DFT results

At the B3LYP level, monoclinic WMoSrS₆ in C2/c, monoclinic shows a theoretical VBM–CBM gap of 1.60 eV.
According to BEEF-vdW, rhombohedral Al₂Ga₅P₄Sb₃ in R3m, rhombohedral (ε_biax = +2.4% in the (10-10) plane) has a theoretical VBM–CBM gap of 0.00 eV.
At the r²SCAN level, InVO4 in Cmcm (at 5 GPa) shows a theoretical VBM–CBM gap of 3.56 eV.
According to r2SCAN0, Ge2SeTe in Cm (+3% biaxial strain in the (001) plane, other dimensions held) has a theoretical VBM–CBM gap of 1.52 eV.
At the DD-RSH-CAM level, Pb2ZnGe2O7 in P-421m (at 9 GPa) shows a theoretical VBM–CBM gap of 4.21 eV.
According to HSE06, trigonal HgCd₅S₅Te in P3m1, trigonal (under 2 GPa pressure) has a theoretical VBM–CBM gap of 0.43 eV.
At the LDA level, tetragonal Fe₂UGe₂ in I4/mmm, tetragonal (ε_[001] = +2%, uniaxial) shows a theoretical VBM–CBM gap of 0.00 eV. Experimentally, unstrained Fe2UGe2 (ThCr2Si2 type, I4/mmm) has a band gap of 0 eV (a metal, no gap).
According to LDA, tetragonal Mn₂ThSi₂ in I4/mmm, tetragonal (uud state) has a theoretical VBM–CBM gap of 0.00 eV.
At the optB86b-vdW level, Zr2S3Se in Cm shows a theoretical VBM–CBM gap of 0.00 eV.
At the HSE06+D3 level, trigonal ordered PtS₁.₆Se₀.₄ in P-3m1, trigonal (ε_[1-100] = +3%, uniaxial) shows a theoretical VBM–CBM gap of 0.81 eV.
According to DD-RSH-CAM, orthorhombic CuC₂N₃ in Pnma, orthorhombic has a theoretical VBM–CBM gap of 5.57 eV.
At the WC level, cubic ZrBa₆O₈ in Fm-3m, cubic ([110], [001] shear strain component = +2.25%) shows a theoretical VBM–CBM gap of 2.59 eV.
At the GGA-PBEsol level, hexagonal BeNaAs in P6₃/mmc, hexagonal (ε_biax = -2% in the (10-10) plane) shows a theoretical VBM–CBM gap of 1.05 eV.
According to HISS, monoclinic C₁₄H₂₄Si₂ in C2/m, monoclinic (under 1 GPa pressure) has a theoretical VBM–CBM gap of 5.96 eV.
At the DD-RSH-CAM level, orthorhombic ordered Hf₀.₅Zr₀.₅O₂ in Cmmm, orthorhombic shows a theoretical VBM–CBM gap of 6.42 eV.
At the r²SCAN level, rhombohedral Ge₃Sn₄C₃ in R3m, rhombohedral (under 10 GPa pressure) shows a theoretical VBM–CBM gap of 0.00 eV.
At the r²SCAN level, hexagonal AlHgNb₄C₂ in P-6m2, hexagonal shows a theoretical VBM–CBM gap of 0.00 eV.
According to vdW-DF-C09, monoclinic H₂MnO₂ in C2/m, monoclinic has a theoretical VBM–CBM gap of 0.93 eV.
At the r2SCAN+SOC level, monoclinic Zn₂Au₂LaMg in C2/m, monoclinic shows a theoretical VBM–CBM gap of 0.00 eV.
At the HSE06 level, WIrCu4 in F-43m shows a theoretical VBM–CBM gap of 0.00 eV.
At the EV93 level, monoclinic C₂H₂N₆O₄ in P2₁/c, monoclinic shows a theoretical VBM–CBM gap of 3.21 eV.
At the HISS level, rhombohedral Ga₇P₂Bi₄Sb in R3m, rhombohedral shows a theoretical VBM–CBM gap of 0.00 eV.
According to B1WC, monoclinic ordered BiSbS₀.₅Te₂.₅ in P2/m, monoclinic has a theoretical VBM–CBM gap of 0.63 eV.
According to HSE06, orthorhombic Cd₃Pt₄Mn in Pmmm, orthorhombic has a theoretical VBM–CBM gap of 0.00 eV.
According to r²SCAN, rhombohedral ordered Ge₀.₈Sn₀.₂Se₀.₄Te₀.₆ in R-3m, rhombohedral has a theoretical VBM–CBM gap of 0.20 eV.
According to PBEsol+DMFT, orthorhombic Fe₂BC₃ in Fmm2, orthorhombic (lattice parameters set to Ru₂BC₃ values) has a theoretical VBM–CBM gap of 0.00 eV.
According to HSE06, monoclinic NiCuO₂ in C2/m, monoclinic (120-degree spiral spin configuration) (remark: doubtful) has a theoretical VBM–CBM gap of 2.27 eV. Measurements on NiCuO2 (phase not stated) find a band gap of 2.4 eV (sol-gel film on p-Si).
According to HSE06, rhombohedral ZnCo₂RuSc₄ in R-3m, rhombohedral has a theoretical VBM–CBM gap of 0.00 eV.
At the HISS level, triclinic C₃H₆N₈ in P-1, triclinic (+2% biaxial strain parallel to (001), zero out-of-plane strain) shows a theoretical VBM–CBM gap of 5.95 eV.
At the HSE12s level, YGe3 in Cmcm (+1% biaxial strain in the (100) plane) shows a theoretical VBM–CBM gap of 0.00 eV.
At the PBE0 level, orthorhombic HfAgScSe₄ in Imma, orthorhombic shows a theoretical VBM–CBM gap of 1.79 eV.
At the LDA level, ScPd6Ge2 in P-62m (on the lattice of ScPd6Sn2) shows a theoretical VBM–CBM gap of 0.00 eV.